Simulation summary

crystal, space group, theory, volume [Å³/atom]
NaYSn2O6, "P4/mmm, tetragonal", GGA-PBEsol, 12.9
KAgC2, "P4_2/mmc, tetragonal", PET-OMAD-S (machine-learned potential), 24.6